Simulation summary

DFT-r2SCAN gives a (11-20)-oriented ScRu$_{2}$CoGa$_{4}$ surface in R-3m (4.2 Å film) a surface energy σ of 1.33 J m-2.

DFT-PBEsol gives a (0001)-oriented NiGeO$_{3}$ surface in R-3 (4.5 Å film) a surface energy σ of 0.78 J m-2.

DFT-r2SCAN gives a (100)-oriented MgPt$_{2}$Ni surface in I4/mmm (7.8 Å film) a surface energy σ of 1.83 J m-2.

HISS predicts that a (11-20)-oriented Sc$_{4}$Ag$_{2}$CuAl surface in R-3m (7.1 Å film) (remark: doubtful: it includes the strain energy of another functional's geometry) has a surface energy σ of 1.34 J m-2.